Calculated properties

amorphous HfO2 with 6.7 OH per nm², reaction MoO2Cl2 → MoO2Cl* + Cl* at a full inhibitor layer of 3-hexyne (bound by hexyne + H* → C6H11*; 2.5 per nm²), 1.19 nm² cell, gas at 10 Pa
functional: transition-state theory on HSE06-D3(BJ)//r²SCAN+rVV10
remark: not checked against measurements; from a constrained structure, not a true saddle; one patch of a glass that a learned potential made; the true top may be higher; with estimated vibrations
log10 of the forward rate constant from the adsorbed state (s⁻¹) at 400 °C: 11.4

Co_3 on α-cristobalite SiO$_{2}$(101) with 4.9 F/nm²
functional: r²SCAN+rVV10
remark: this method missed its lab check; reactions weren't searched for, so a lower one may exist
ΔE (surface-bond-breaking vs lowest-energy intact configuration): -0.60 eV

PtAl2 (Fm-3m), off-center O on Pt's site
functional: DFT-r2SCAN
remark: not checked against measurements
relative formation energy of O (most stable site = 0) under extreme Pt-rich conditions, at which a native defect forms at no energy cost: 0.04 eV
relative formation energy of O (most stable site = 0) under extreme Al-rich conditions, at which a native defect forms at no energy cost: 0.00 eV
defect formation energy relative to the lowest-energy O site, with chemical potentials halfway between their extremes: 0.00 eV

0.5 ML O(3-fold hollow)/Mo(110)-(2×1), Hf atom (bonded to 12 C) of intact adsorbed HfCp2Me2, coverage 0.89 per nm²
functional: RPBE ΔSCF on r²SCAN+rVV10 geometries
remark: not checked against measurements; at best metastable, as a reacted form is lower; less sure for a transition metal in a compound
core-level Hf 4f7/2 binding-energy shift (relative to Hf bonded to 12 C in gaseous HfCp2Me2, after adding the adsorbate-free surface's work function): -0.12 eV

antipolar orthorhombic (Pbca) ZrO2 with Al on 6.25% of the cation sites and compensating vacancies on 1.56% of the O sites, clamped to the polar phase's (001) plane at -1% biaxial strain, in its own lowest orientation, one quasi-random Zr30Al2O63 cell
functional: DFT-PBEsol
remark: not checked against measurements
shortest pseudocubic lattice parameter: 4.983 Å
intermediate axis length of the pseudocubic unit cell: 5.085 Å
max(a$_{pc}$, b$_{pc}$, c$_{pc}$): 5.188 Å

an isolated pair of neutral Kr and Xe atoms, lowest electronic state found, the interaction energy over the bare nuclei's repulsion
functional: scalar-relativistic r²SCAN
remark: this method missed its lab check on noble gases' repulsion below 80 eV
interatomic screening function at 1.3 Å separation: 0.00426
interatomic screening function at 1.4 Å separation: 0.00333
interatomic screening function at 1.5 Å separation: 0.00262
interatomic screening function at 1.6 Å separation: 0.00210
interatomic screening function at 1.8 Å separation: 0.00136
interatomic screening function at 2 Å separation: 0.000869

Ni2Si (Pnma), (101) surface, outer planes as cut: Ni/Ni/Si/Ni at depths of 0.0/0.9/1.1/1.4 Å, axes: 5.0 × 3.7 × 7.0 Å
functional: rev-vdW-DF2
remark: not checked against measurements
workfunction: 4.88 eV
experiment: Ni2Si (Pnma): work function 4.9 eV

SiHF$_{2}$ on Si-terminated NiSi$_{2}$(111)
functional: rev-vdW-DF2
remark: this method missed its lab check
formation energy relative to HF(g), SiH$_{4}$(g) and H$_{2}$(g): -3.03 eV